crystal	system	functional	mean bond length from Ir to the ligand's carboxyl O [Å]	mean bond length from Ir to the ligand's amine N [Å]	mean bond length from Ir to water [Å]	number of hydrogen bonds donated to the outer waters	number of hydrogen bonds accepted from the outer waters
dication [Ir(C2H4NO2)(H2O)4]²⁺ in water	octahedral, singlet, ligand bound by 1 amine N and 1 carboxyl O; ligand, in any protonation state: glycinate	B3LYP-D4/C-PCM with 12 explicit outer waters	2.034	2.056	2.087	10	3